Q: What does TASK give for In-deficient site (V_In) with added H close to the a-Al2O3/a-In3GaZn2O8 interface (in the amorphous In3GaZn2O8, 2.3 Å away from interface 1) (remark: one site in one model; a metastable level in HSE06; the glass itself may hold the carrier; the same calculation in HSE06 missed its lab check)?
A: The E(0/-1) − EV, with EV of amorphous In3GaZn2O8 is 1.23 eV.

Task: estimate the HSE06 result for interstitial hydrogen near the interface between amorphous HfO2 and the underlying amorphous In3GaZn2O8 (depth of 1.7 Å in amorphous HfO2 from interface 1, 1 O neighbor(s) in charge state +1, 1 In and 1 Zn neighbor(s) in charge state -1) (remark: one site in one model; one charge is only metastable; its depth differs with its charge; this method missed its lab check).
Answer: E(+1/-1) − EV, with EV of amorphous In3GaZn2O8 3.03 eV, Ec − E(+1/-1), amorphous In3GaZn2O8 -0.76 eV, E(+1/-1) − EV, with EV of amorphous HfO2 3.46 eV and Ec − E(+1/-1), amorphous HfO2 2.10 eV